DFT results

- trigonal AlGeTe<sub>3</sub> (P-31m, #162): rVV10 electron effective mass 0.08 m_e
- BaSe2S (P-421m): r2SCAN meta-GGA electron effective mass 0.50 m_e
- monoclinic Au<sub>2</sub>In<sub>2</sub>TeSe<sub>3</sub> (C2, #5): DFT (PBEsol) electron effective mass 0.18 m_e
- monoclinic Ba<sub>2</sub>O<sub>8</sub>IBr<sub>3</sub> (C2, #5): r2SCAN meta-GGA electron effective mass 0.73 m_e
- monoclinic PtSiO<sub>3</sub> (C2/m, #12): rSCAN electron effective mass 1.17 m_e
- orthorhombic Zn<sub>2</sub>Cd<sub>3</sub>SSe<sub>4</sub> (Imm2, #44): vdW-DF2 (remark: doubtful: the gap is so narrow that the bands may be inverted) electron effective mass 0.04 m_e
- Ca4SeTe3 (R3m): rSCAN (remark: doubtful) electron effective mass 0.32 m_e
- tetragonal Ca<sub>3</sub>STe<sub>2</sub> (I4/mmm, #139): PBEsol+D3 (remark: doubtful) electron effective mass 0.38 m_e
- tetragonal SnSi<sub>7</sub>C<sub>8</sub> (P-4m2, #115): optB88-vdW (remark: doubtful) electron effective mass 0.37 m_e
- YAgSSe (Cmm2): LDA+SOC electron effective mass 0.28 m_e
- tetragonal GaAl<sub>4</sub>Sb<sub>5</sub> (I-4m2, #119): TASK electron effective mass 0.21 m_e
- rhombohedral MgCdZn<sub>3</sub>Te<sub>5</sub> (R3m, #160): vdW-DF-cx electron effective mass 0.09 m_e